bixbyite In2O3, W replacing In, C2-symmetric In site, charge +3, no free-carrier scattering by HSE06 (partly with r2SCAN force constants) + T-matrix and Boltzmann transport (remark: the same calculation in r2SCAN missed its lab check on dopants that give free carriers; the defect's scattering is probably a little low) -> lattice thermal conductivity (LTC) with 1 × 10^17 defects/cm^3 at T = 300 K 12.8 W m⁻¹ K⁻¹, κL at 300 K with 1 × 10¹⁸ defects/cm³ 12.7 W m⁻¹ K⁻¹, phonon thermal conductivity at 300 K and a defect density of 1 × 10¹⁹ cm⁻³ 12.3 W m⁻¹ K⁻¹, kph (300 K, defect conc. 1e20 cm⁻³) 10.0 W m⁻¹ K⁻¹, kL (300 K, defect conc. 1e21 cm⁻³) 5.69 W m⁻¹ K⁻¹
gas-phase dissociation Sn(OH)(dmap)⁺ → Sn(OH)⁺ + dmap, dmap: 1-dimethylamino-2-propoxo by ωB97M-V//ωB97X-D3(BJ) (remark: not checked against measurements) -> dissociation energy (T = 0 K) 3.02 eV
CCC on Si-terminated NiSi2(111) by rev-vdW-DF2 (remark: this method missed its lab check) -> reaction energy of formation from gaseous CH4 and gaseous H2 6.78 eV
hydroxylated anatase TiO2(001) surface (4.7 terminal OH/nm²), O atom (in Cl2HOTi; bonded to H and Ti, and to Ti of the surface) of the adsorbed product of the step O-TiCl3* + H2O → O-TiCl2(OH)* + HCl (earlier: TiCl4 binds at O-H and loses Cl as HCl), coverage 0.78 per nm² by HSE06 ΔSCF on r2SCAN+rVV10 geometries (remark: its lab check passed, but had no case like this; the real surface's full reconstruction is left out; the product may have lower forms) -> binding energy Eb of the oxygen 1s level with respect to the vacuum level of the surface without adsorbates (calibrated to one measured line) 537.72 eV, ΔBE(O 1s) vs. the substrate peak 1.96 eV
a-InGaZnO4 (cooling rate 270 K/ps), Ga atom (bonded to 4 O; 3.93 Å from the defect) at an O vacancy (charge 0; the missing O was bonded to 2 In and 1 Zn; nearest metals Zn at 1.7 Å, In at 1.9 Å, In at 2.4 Å, Zn at 2.9 Å and Zn at 3.1 Å) by HSE06 on r2SCAN geometries (remark: such values missed their lab check; a learned potential made the glass) -> nuclear quadrupole coupling constant C_Q of ⁷¹Ga 14.3 MHz
Si, pair made of C on a lattice site and a Cl interstitial defect, charge -1, atom: Si with 1 C at 1.89 Å and 3 Si at 2.30 to 2.44 Å, 1.9 Å from the defect by PBEsol ΔSCF on r2SCAN geometries (remark: such values missed their lab check; one k-point can split like atoms by about 0.3 eV; the frozen core may make Si's shifts 10 to 20% too large) -> Si 2p core-level shift relative to the perfect crystal -0.09 eV
w-GaN:B with B at 8.33% of cation sites, (0001) film at -2% biaxial strain, one quasi-random Ga44B4N48 cell, lowest unconstrained path found for polarization reversal in 48 formula units by r2SCAN+rVV10 (remark: not checked against measurements) -> polarization switching barrier 125.7 meV per formula unit
amorphous Si3N4 surface with 4.3 NH2 nm⁻² and 4.3 NH nm⁻², reaction C2H3O2* + H* → AcOH at a full inhibitor layer of acetic acid (bound by AcOH + NH2* → C2H3O2* + NH3; 4.3 per nm²), 1.16 nm² cell by transition-state theory on ωB97M-V//r2SCAN+rVV10 (remark: r2SCAN+rVV10 missed its lab check on layers' densities and losses; its edge-sharing tetrahedra may be unusually reactive; one patch of a glass that a learned potential made; the slab has a lower form) -> kB T² d ln k_des/dT for the gaseous product at 250 °C 2.12 eV, log10 of the desorption rate constant of the gaseous product in s⁻¹ at 250 °C -2.2